Simulation summary

HSEsol gives the (0001) surface of Zr3In (P6_3/mmc, no. 194) (10.3 Å film) a density of states within about 0.2 eV of the Fermi level of 1.163 states/eV per atom.

TASK predicts that a neutral Ge-site vacancy (site 2 of 2) in ordered Ge0.1875Si0.8125 (C2, no. 5) (48-atom cell) has a calculated gap between filled and empty levels of 0.000 eV.